Simulation summary

- PaLi6O6 (R-3m, #166): r²SCAN states at the Fermi level per eV per atom of its element (Pa 6d) 0.008, states at the Fermi level per eV per atom of its element (Pa 5f) 0.19, states at the Fermi level per eV per atom of its element (O 2p) 0.36
- Au3RhLa2Ge4 (P-4m2, #115): r²SCAN states at the Fermi level per eV per atom of its element (La 5d) 0.72, states at the Fermi level per eV per atom of its element (La 4f) 0.11, states at the Fermi level per eV per atom of its element (Rh 4d) 1.05, states at the Fermi level per eV per atom of its element (Au 5d) 0.13, states at the Fermi level per eV per atom of its element (Ge 4s) 0.065, states at the Fermi level per eV per atom of its element (Ge 4p) 0.40